Computed values

GFN1-xTB (tight binding) gives ordered GaP0.6As0.4 in R3m a mean atomic volume of 23.0 Å³/atom.
GGA-PBE gives LaBiFe2O6 in R3 (-3% biaxial strain in the (11-20) plane) a highest spin magnetic moment among all atomic sites of 3.643 μ_B and an average in-plane stress (tensile positive) of -6.032 GPa.